Compound & Case & Method & Remark & Result \\
\hline
IrCl(CO)$_3$* → IrCl(CO)$_2$* + CO* on C$_2$H$_5$-precovered Ir(111) (3.9 C$_2$H$_5$/nm²) & 1.03 nm² cell & harmonic transition-state theory on optB88-vdW//rev-vdW-DF2 & the same calculation in rev-vdW-DF2 missed its lab check on clean surfaces' barriers; the layer rearranges into a higher form than its reference, and a lower one may exist; an adsorbed state may be short-lived; it may split as it lands; may be too fast, as any rise to the separated fragments isn't counted & base-10 logarithm of the forward reaction rate constant in s⁻¹ at 200 °C 8.8; base-10 logarithm of the forward reaction rate constant in s⁻¹ at 300 °C 9.5; base-10 logarithm of the forward reaction rate constant in s⁻¹ at 400 °C 9.9 \\
the reaction Rh(EtCp)(chd)* → Rh(chd)* + (EtCp)* on Rh(111) precovered with 10.2 H per nm² & 1.57 nm² cell, chd: 1,3-cyclohexadiene & harmonic transition-state theory on optB88-vdW//rev-vdW-DF2 & the same calculation in rev-vdW-DF2 missed its lab check on clean surfaces' barriers; DFT didn't follow the whole path; the saddle is mainly another motion than the bond's breaking; may be too fast, as any rise to the separated fragments isn't counted & base-10 logarithm of the forward reaction rate constant in s⁻¹ at 200 °C 6.5; base-10 logarithm of the forward reaction rate constant in s⁻¹ at 300 °C 7.4; base-10 logarithm of the forward reaction rate constant in s⁻¹ at 400 °C 8.1 \\
decomposition of surface-bound BH$_3$ to surface-bound BH$_2$ and hydrogen adatom on Pt(111) & - & harmonic transition-state theory on RPBE//rev-vdW-DF2 & the saddle is mainly another motion than the bond's breaking; further bonds break past the saddle & base-10 logarithm of the forward reaction rate constant in s⁻¹ at 200 °C 13.0; base-10 logarithm of the forward reaction rate constant in s⁻¹ at 300 °C 13.1; base-10 logarithm of the forward reaction rate constant in s⁻¹ at 400 °C 13.1; log10 of the backward rate constant in site⁻¹ s⁻¹ at 300 °C and unit coverages 11.2; log10 of the reactive sticking coefficient at 300 °C 0.0 \\
Al(C$_2$H$_5$)$_2$F* → Al(C$_2$H$_5$)F* + C$_2$H$_5$* on aluminum-terminated D0₂₃-phase ZrAl$_3$(110) & - & harmonic transition-state theory on r²SCAN+rVV10//rev-vdW-DF2 & the same calculation in rev-vdW-DF2 missed its lab check on barriers & base-10 logarithm of the forward reaction rate constant in s⁻¹ at 200 °C 12.2; base-10 logarithm of the forward reaction rate constant in s⁻¹ at 300 °C 12.2; base-10 logarithm of the forward reaction rate constant in s⁻¹ at 400 °C 12.3; log10 of the backward rate constant in site⁻¹ s⁻¹ at 300 °C and unit coverages 12.0; log10 of the reactive sticking coefficient at 300 °C 0.0 \\
the reaction Ru(dmbd)(CO)3* → Ru(CO)3* + dmbd* on Ru(0001) precovered with 10.1 H per nm² & 1.59 nm² cell, dmbd: 2,3-dimethylbutadiene & harmonic transition-state theory on rev-vdW-DF2 & this method missed its lab check on clean surfaces' barriers; a ligand is bound by another atom than usual; the search may have missed a lower arrangement of the layer; a lower path may have been missed; only an estimate, as no saddle converged; may be too fast, as any rise to the separated fragments isn't counted & base-10 logarithm of the forward reaction rate constant in s⁻¹ at 200 °C 4.3; base-10 logarithm of the forward reaction rate constant in s⁻¹ at 300 °C 6.1; base-10 logarithm of the forward reaction rate constant in s⁻¹ at 400 °C 7.4 \\
CH$_3$CH$_2$CH$_2$CH$_3$* → CH$_3$CH$_2$CH$_2$CH$_2$* + H* on Al/Cu-terminated η2-CuAl(001) (axes b < c < a) & - & harmonic transition-state theory on optB88-vdW//rev-vdW-DF2 & the same calculation in rev-vdW-DF2 missed its lab check on barriers & base-10 logarithm of the forward reaction rate constant in s⁻¹ at 200 °C -2.3; base-10 logarithm of the forward reaction rate constant in s⁻¹ at 300 °C 0.1; base-10 logarithm of the forward reaction rate constant in s⁻¹ at 400 °C 1.9; log10 of the backward rate constant in site⁻¹ s⁻¹ at 300 °C and unit coverages -0.9; log10 of the reactive sticking coefficient at 300 °C -11.2 \\
the reaction Ni(iPr-dad)2* → Ni(iPr-dad)* + iPr-dad* on Al/Ni-terminated NiAl(110) precovered with 21.9 Ni per nm² & 1.64 nm² cell, iPr-dad: 1,4-diisopropyl-1,4-diazabutadiene & harmonic transition-state theory on rev-vdW-DF2 & this method missed its lab check on clean surfaces' barriers; the barrier may be far too high, as the path may not begin at the reactant's lowest pose; the program warned about an electronic state; DFT didn't follow the whole path; may be too fast, as any rise to the separated fragments isn't counted & base-10 logarithm of the forward reaction rate constant in s⁻¹ at 200 °C 3.4; base-10 logarithm of the forward reaction rate constant in s⁻¹ at 300 °C 5.2; base-10 logarithm of the forward reaction rate constant in s⁻¹ at 400 °C 6.4; log10 of the reactive sticking coefficient at 300 °C 0.0 \\
reaction MoH2Cp2* + H* → MoHCp2* + H2* on Mo(111) & - & harmonic transition-state theory on optB88-vdW//rev-vdW-DF2 & the same calculation in rev-vdW-DF2 missed its lab check on barriers; an adsorbate's ring lies on the surface, and has nearly left its metal; the barrier may be far too high, as the path may not begin at the reactant's lowest pose & log10 of the forward rate constant in site⁻¹ s⁻¹ at 200 °C and unit coverages -16.4; log10 of the forward rate constant in site⁻¹ s⁻¹ at 300 °C and unit coverages -11.2; log10 of the forward rate constant in site⁻¹ s⁻¹ at 400 °C and unit coverages -7.6 \\